Calculated properties

crystal; space group; case; functional; remark; result
PtAl₂; Fm3̄m, cubic; C1 (fluorite) structure, fully relaxed tensile deformation in the [100] direction; r²SCAN; past the first instability in r2SCAN; "ΔV/V0 at 25% tensile strain 5.1 %; ΔV/V0 at 27.5% tensile strain 5.9 %; ΔV/V0 at 30% tensile strain 6.8 %; ΔV/V0 at 32.5% tensile strain 7.8 %; ΔV/V0 at 35% tensile strain 9.2 %; ΔV/V0 at 37.5% tensile strain 10.2 %"
GaAs; F4̄3m, cubic; sheared along [1̄1̄2] on (111), cell otherwise free to relax; r²SCAN; -; "relative volume change at 1.4% shear strain 0.0 %; relative volume change at 3.5% shear strain 0.0 %; relative volume change at 7% shear strain 0.0 %; relative volume change at 10.5% shear strain -0.1 %; relative volume change at 14% shear strain 0.0 %; relative volume change at 17.5% shear strain -0.1 %"
InP; F4̄3m, cubic; stretched equally in all directions within (110), thickness unconstrained; r²SCAN; -; "volume strain εV at 0.8% in-plane biaxial strain 1.1 %; volume strain εV at 2% in-plane biaxial strain 2.7 %; volume strain εV at 4% in-plane biaxial strain 5.6 %; volume strain εV at 6% in-plane biaxial strain 8.8 %; volume strain εV at 8% in-plane biaxial strain 12.2 %; volume strain εV at 10% in-plane biaxial strain 15.7 %"
AlN; P6₃mc, hexagonal; hexagonal wurtzite, one-dimensional strain perpendicular to (101̄0), lateral cell dimensions kept constant; r²SCAN; -; "ΔV/V0 at 18% tensile strain 18.0 %; ΔV/V0 at 19.5% tensile strain 19.5 %; ΔV/V0 at 21% tensile strain 21.0 %"